First-principles data

orthorhombic Au<sub>4</sub>Pd<sub>3</sub> (Immm, orthorhombic) | r2SCAN+rVV10 | mass density: 16.33 g cm⁻³ | energy relative to competing phases: 4 meV/atom | E<sub>coh</sub> per atom: 4.19 eV per atom | electronic density of states at the Fermi level N(E<sub>F</sub>): 0.42 per eV per atom
ScCuIn2 (Cmcm) | DFT (r2SCAN) | mass density: 7.12 g cm⁻³ | energy relative to competing phases: 59 meV/atom | E<sub>coh</sub> per atom: 3.50 eV per atom | electronic density of states at the Fermi level N(E<sub>F</sub>): 0.44 per eV per atom
hexagonal Pt<sub>3</sub>La<sub>4</sub>Te (P6<sub>3</sub>/mmc, hexagonal) | r2SCAN+rVV10 | mass density: 9.15 g cm⁻³ | E<sub>coh</sub> per atom: 6.08 eV per atom | electronic density of states at the Fermi level N(E<sub>F</sub>): 0.19 per eV per atom
tetragonal VSmO<sub>4</sub> (I4<sub>1</sub>/amd, tetragonal) | hybrid DFT (HSE06) | mass density: 5.25 g cm⁻³ | energy relative to competing phases: -239 meV/atom
orthorhombic BeZn<sub>2</sub>O<sub>3</sub> (Cmc2<sub>1</sub>, orthorhombic) | DFT (r2SCAN) | mass density: 5.28 g cm⁻³ | energy relative to competing phases: 21 meV/atom | E<sub>coh</sub> per atom: 4.61 eV per atom
tetragonal GaPd<sub>5</sub>As (P4/mmm, tetragonal) | DFT (r2SCAN) | mass density: 10.42 g cm⁻³ | energy relative to competing phases: -17 meV/atom | E<sub>coh</sub> per atom: 4.25 eV per atom | electronic density of states at the Fermi level N(E<sub>F</sub>): 0.12 per eV per atom
tetragonal Ni<sub>6</sub>WTi (P4/mmm, tetragonal) | DFT (r2SCAN) | mass density: 10.44 g cm⁻³ | energy relative to competing phases: 145 meV/atom | E<sub>coh</sub> per atom: 5.19 eV per atom | electronic density of states at the Fermi level N(E<sub>F</sub>): 0.98 per eV per atom
orthorhombic Rh<sub>3</sub>LaSi<sub>2</sub> (Imma, orthorhombic) | DFT (r2SCAN) | mass density: 8.49 g cm⁻³ | energy relative to competing phases: -56 meV/atom | E<sub>coh</sub> per atom: 6.05 eV per atom | electronic density of states at the Fermi level N(E<sub>F</sub>): 0.16 per eV per atom
monoclinic AuSr<sub>2</sub>Ge<sub>2</sub> (C2/m, monoclinic) | DFT-LDA | mass density: 7.02 g cm⁻³ | energy relative to competing phases: 17 meV/atom | electronic density of states at the Fermi level N(E<sub>F</sub>): 0.38 per eV per atom
tetragonal Co<sub>2</sub>La<sub>3</sub>B<sub>2</sub>N<sub>3</sub> (I4/mmm, tetragonal) | DFT (r2SCAN) | mass density: 7.14 g cm⁻³ | energy relative to competing phases: 23 meV/atom | E<sub>coh</sub> per atom: 5.88 eV per atom | electronic density of states at the Fermi level N(E<sub>F</sub>): 0.23 per eV per atom
trigonal Mg<sub>32</sub>Bi<sub>15</sub>PO<sub>72</sub> (P3, trigonal) | DFT (r2SCAN) | mass density: 6.22 g cm⁻³ | energy relative to competing phases: 28 meV/atom | E<sub>coh</sub> per atom: 4.54 eV per atom
monoclinic BaTe<sub>2</sub>F<sub>10</sub> (C2/c, monoclinic) | r2SCAN+rVV10 | mass density: 5.05 g cm⁻³ | energy relative to competing phases: -35 meV/atom | E<sub>coh</sub> per atom: 4.04 eV per atom
orthorhombic AuCuS (Cmcm, orthorhombic) | DFT (r2SCAN) | mass density: 7.86 g cm⁻³ | E<sub>coh</sub> per atom: 3.58 eV per atom
CuGeAsSe (R3m) | r2SCANh | mass density: 5.58 g cm⁻³ | energy relative to competing phases: -10 meV/atom
SrMn3(PO4)3 (Imma) | r2SCAN+U | mass density: 3.75 g cm⁻³ | energy relative to competing phases: -13 meV/atom
ScNbNi6 (P63/mmc) | DFT (r2SCAN) | mass density: 8.36 g cm⁻³ | energy relative to competing phases: -3 meV/atom | E<sub>coh</sub> per atom: 5.14 eV per atom | electronic density of states at the Fermi level N(E<sub>F</sub>): 0.18 per eV per atom
rhombohedral Ti<sub>8</sub>C<sub>3</sub>N<sub>2</sub> (R-3m, rhombohedral) | DFT (r2SCAN) | mass density: 4.78 g cm⁻³ | energy relative to competing phases: 16 meV/atom | E<sub>coh</sub> per atom: 6.55 eV per atom | electronic density of states at the Fermi level N(E<sub>F</sub>): 0.49 per eV per atom
monoclinic Hf<sub>3</sub>NaTe<sub>6</sub> (C2/m, monoclinic) | r2SCAN+rVV10 | mass density: 7.03 g cm⁻³ | energy relative to competing phases: -1 meV/atom | E<sub>coh</sub> per atom: 4.62 eV per atom | electronic density of states at the Fermi level N(E<sub>F</sub>): 0.34 per eV per atom
CsCl-type ZnLu | DFT (r2SCAN) | mass density: 9.57 g cm⁻³ | energy relative to competing phases: -64 meV/atom | E<sub>coh</sub> per atom: 3.26 eV per atom | electronic density of states at the Fermi level N(E<sub>F</sub>): 0.63 per eV per atom
monoclinic Ni<sub>7</sub>Ta<sub>2</sub> (C2/m, monoclinic) | DFT (r2SCAN) | mass density: 12.03 g cm⁻³ | energy relative to competing phases: 28 meV/atom | E<sub>coh</sub> per atom: 5.66 eV per atom | electronic density of states at the Fermi level N(E<sub>F</sub>): 0.66 per eV per atom
trigonal Sc<sub>2</sub>YN<sub>3</sub> (P-3m1, trigonal) | r2SCAN+rVV10 | mass density: 4.94 g cm⁻³ | energy relative to competing phases: 54 meV/atom | E<sub>coh</sub> per atom: 6.66 eV per atom
orthorhombic Pt<sub>3</sub>Ta (Pmmn, orthorhombic) | r2SCAN+rVV10 | mass density: 20.60 g cm⁻³ | energy relative to competing phases: -79 meV/atom | E<sub>coh</sub> per atom: 7.45 eV per atom | electronic density of states at the Fermi level N(E<sub>F</sub>): 0.50 per eV per atom
CuIn5Se4S4 (F-43m) | DFT (r2SCAN) | mass density: 5.41 g cm⁻³ | energy relative to competing phases: 20 meV/atom | E<sub>coh</sub> per atom: 3.37 eV per atom
orthorhombic TaSe<sub>5</sub> (Cmcm, orthorhombic) | r2SCAN+D4 | mass density: 6.34 g cm⁻³ | energy relative to competing phases: 71 meV/atom | electronic density of states at the Fermi level N(E<sub>F</sub>): 0.24 per eV per atom
tetragonal CuNi<sub>9</sub>Fe<sub>2</sub> (P4/mmm, tetragonal) | DFT (r2SCAN) | mass density: 9.04 g cm⁻³ | energy relative to competing phases: 14 meV/atom | E<sub>coh</sub> per atom: 4.65 eV per atom | electronic density of states at the Fermi level N(E<sub>F</sub>): 0.64 per eV per atom
TiSn2O4 (P42/mbc) | DFT (r2SCAN) | mass density: 5.38 g cm⁻³ | energy relative to competing phases: 23 meV/atom | E<sub>coh</sub> per atom: 5.43 eV per atom
tetragonal InNi<sub>4</sub> (I4/m, tetragonal) | DFT (r2SCAN) | mass density: 9.47 g cm⁻³ | energy relative to competing phases: 86 meV/atom | E<sub>coh</sub> per atom: 4.21 eV per atom | electronic density of states at the Fermi level N(E<sub>F</sub>): 1.00 per eV per atom
tetragonal FeTc<sub>2</sub>Ge<sub>5</sub> (P-4n2, tetragonal) | DFT (r2SCAN) | mass density: 8.64 g cm⁻³ | energy relative to competing phases: 95 meV/atom | E<sub>coh</sub> per atom: 4.64 eV per atom
johachidolite AlCaB<sub>3</sub>O<sub>7</sub> | DFT (r2SCAN) | mass density: 3.45 g cm⁻³ | energy relative to competing phases: -5 meV/atom | E<sub>coh</sub> per atom: 6.63 eV per atom [expt.: density 3.44 g/cm³ (johachidolite)]
Fe4Ni5 (I4/mmm) | DFT (r2SCAN) | mass density: 8.60 g cm⁻³ | energy relative to competing phases: 17 meV/atom | E<sub>coh</sub> per atom: 4.75 eV per atom | electronic density of states at the Fermi level N(E<sub>F</sub>): 0.61 per eV per atom
hexagonal Co<sub>6</sub>MgP<sub>4</sub> (P-6m2, hexagonal) | DFT (r2SCAN) | mass density: 6.78 g cm⁻³ | energy relative to competing phases: -7 meV/atom | E<sub>coh</sub> per atom: 4.50 eV per atom | electronic density of states at the Fermi level N(E<sub>F</sub>): 0.40 per eV per atom
orthorhombic MoZrGe (Pnma, orthorhombic) | r2SCAN+rVV10 | mass density: 8.30 g cm⁻³ | energy relative to competing phases: -30 meV/atom | E<sub>coh</sub> per atom: 6.02 eV per atom | electronic density of states at the Fermi level N(E<sub>F</sub>): 0.40 per eV per atom